Computed values

crystal & space group & theory & calculated direct band gap [eV] \\
\hline
ordered Hf$_{0.25}$Zr$_{0.75}$Se$_{2}$ & P$\bar{4}$3m & GFN1-xTB (tight binding) & 0.476 \\